Gd2 Mo3 O12 in C2/c was studied in r²SCAN, where its compression modulus equals 76 GPa.
As1 S1 Sc1 in P4/nmm was studied in r²SCAN, where its calculated band gap Eg equals 0.00 eV.